Computed values

Cu$_{2}$SiTe$_{3}$ in Cc, No. 9 by HSE06 with independent particles => HSE06 high-frequency dielectric constant in the independent-particle approximation 10.34, HSE06 absorption coefficient at 248 nm 95.90 per μm